Computed values

the La-Y-Rh compound LaY2Rh3 [No. 164] was studied in DFT-r2SCAN, where its g(EF) equals 0.53 per eV per atom.
Within DFT-r2SCAN, barium tin germanide (Ba2Sn3Ge2) [No. 12] is found to have a g(EF) of 0.30 per eV per atom.
Mg5Sn3 [Cmmm] was studied in DFT-r2SCAN, where its g(EF) equals 0.31 per eV per atom.
barium hafnium nitride (BaHf3N4) [No. 194] was studied in DFT-r2SCAN, where its g(EF) equals 0.25 per eV per atom.
Within DFT-r2SCAN, Mo2CrSi [P42/mmc] is found to have a g(EF) of 0.48 per eV per atom.
Within DFT-r2SCAN, NbAl [Cmmm] is found to have a g(EF) of 0.41 per eV per atom.
Within DFT-r2SCAN, SrIr2 [Fd-3m] is found to have a g(EF) of 0.63 per eV per atom.
Mo2SiP [No. 44] was studied in DFT-r2SCAN, where its g(EF) equals 0.51 per eV per atom.
Ca3Mg9Rh2 [Immm] was studied in DFT-r2SCAN, where its g(EF) equals 0.53 per eV per atom.
titanium antimonide (Ti3Sb) [No. 140] was studied in DFT-r2SCAN, where its g(EF) equals 0.72 per eV per atom.
Within DFT-r2SCAN, the Ni-Pd-Pt compound Ni5PdPt6 [No. 65] is found to have a g(EF) of 0.89 per eV per atom.
Within DFT-r2SCAN, the Ti-Pt-Ga compound TiPt5Ga [No. 123] is found to have a g(EF) of 0.34 per eV per atom.
the Hf-Co-Ga compound Hf4CoGa [No. 97] was studied in DFT-r2SCAN, where its g(EF) equals 0.73 per eV per atom.
Within DFT-r2SCAN, the Y-Au-Ga compound Y2Au3Ga [No. 25] is found to have a g(EF) of 0.46 per eV per atom.
Within DFT-r2SCAN, the La-Rh-Zn compound La4RhZn3 [No. 123] is found to have a g(EF) of 0.98 per eV per atom.
the Pd-Cu-Au compound Pd3Cu2Au2 [No. 12] was studied in DFT-r2SCAN, where its g(EF) equals 0.34 per eV per atom.
La5Si3O [No. 193] was studied in DFT-r2SCAN, where its g(EF) equals 0.51 per eV per atom.
the Sr-Mg-Au-Sn compound Sr3Mg2Au3Sn [No. 38] was studied in DFT-r2SCAN, where its g(EF) equals 0.56 per eV per atom.
lanthanum rhodium copper antimonide (La2Rh4CuSb3) [No. 115] was studied in DFT-r2SCAN, where its g(EF) equals 0.45 per eV per atom.
Ca2CePaP4 [P2/m] was studied in DFT-r2SCAN, where its g(EF) equals 0.39 per eV per atom.
Within DFT-r2SCAN, Hf2AsP [No. 160] is found to have a g(EF) of 0.11 per eV per atom.
the Sr-Au-Sn compound Sr2Au2Sn [No. 15] was studied in DFT-r2SCAN, where its g(EF) equals 0.23 per eV per atom.
Within r2SCAN+rVV10, anti-Th3P4-type Nd4Sb3 is found to have a g(EF) of 0.99 per eV per atom.
HfTiCu [I4mm] was studied in DFT-r2SCAN, where its g(EF) equals 0.49 per eV per atom.
Within r2SCAN+rVV10, La5As4Se [No. 12] is found to have a g(EF) of 0.24 per eV per atom.
BaNiScS3 [Cmcm] was studied in DFT-r2SCAN, where its g(EF) equals 0.22 per eV per atom.
the Sr-Rh-Bi compound SrRhBi2 [No. 63] was studied in r2SCAN+rVV10, where its g(EF) equals 0.39 per eV per atom.
Zr5In3Ga [P63/mcm] was studied in DFT-r2SCAN, where its g(EF) equals 0.70 per eV per atom.
Within DFT-r2SCAN, the Mg-Ta-Rh compound Mg3TaRh4 [No. 47] is found to have a g(EF) of 0.34 per eV per atom.
Ti2NH [No. 156] was studied in DFT-r2SCAN, where its g(EF) equals 0.25 per eV per atom.
the La-Ru-Ir-Au compound La6RuIrAu2 [No. 14] was studied in DFT-r2SCAN, where its g(EF) equals 0.80 per eV per atom.
Within DFT-r2SCAN, nickel copper germanide (Ni4Cu3Ge) [No. 51] is found to have a g(EF) of 0.47 per eV per atom.